First-principles data

Formula, Space group, Theory, Electron band mass [m_0]
RbGaAs2O7, P-1, DFT (r2SCAN), 0.44
CsTlAg2Cl4, I222, r2SCAN+rVV10, 1.20